We ran HSE06 on a Si atom (bonded to 4 C at 1.88 to 1.91 Å; 4.2 Å from the defect's centre; 5.3 Å into the 4H-SiC from the interface) at interstitial H (charge +1; 1.9 Å into the 4H-SiC from the interface) in a stack of nitrided SiO₂/4H-SiC(112̄0) (remark: one small model of the interface) and found that its net charge on Si from ground-state IAO population analysis is 1.07 e.